{"compound": "amorphous oxide with a metal composition of In:Ga:Zn = 2:1:3", "system": "Zn atom (bonded to 4 O; 3.88 Å from the defect) at an O vacancy (charge +2; the missing O was bonded to 1 In, 1 Ga and 2 Zn; nearest metals Zn at 2.1 Å, Zn at 2.3 Å, In at 2.4 Å, Ga at 2.4 Å and Zn at 3.3 Å)", "method": "DFT-r2SCAN", "remark": "not checked against measurements; a learned potential made the glass; without the cell's charged background, about 0.2 eV higher per unit of positive charge; with the core hole its sign may differ", "initial-state Zn 1s core-level binding energy shift relative to the Zn average in the defect-free film [eV]": 0.06, "initial-state ΔBE(Zn 1s) vs. the same atom without the defect [eV]": 0.15}